Calculated properties

Calculations on interstitial Os (Os_i) diffusion in Ta2C in P-3m1, #164 with r2SCAN meta-GGA yield an osmium Bader net charge in the minimum-energy state of -2.04 e, a magnetic moment of the osmium atom in the minimum-energy configuration of 0 μB, a defect-induced volume change upon relaxation, lowest-energy state of 23.6 Å³, a nearest osmium-tantalum separation in the lowest-energy state of 2.42 Å and a nearest osmium-carbon separation in the lowest-energy state of 2.52 Å.

Calculations on the Σ5 (310) symmetric tilt grain boundary about the [001] axis in L12 Al3Sc, with Ru substituting for Al (solute coverage 0.95 atoms/nm²) with LAK + Landauer transport (remark: the same calculation in r2SCAN missed its lab check on pure metals' clean boundaries; may not be converged) yield a ΔRA relative to the clean boundary of 0.030 fΩ m², an ASR (area-specific resistance) of 1.84 fΩ m², a mean electron reflection probability of 51.5 % and a G/A (Landauer) of 0.2799 ×10¹⁵ S/m².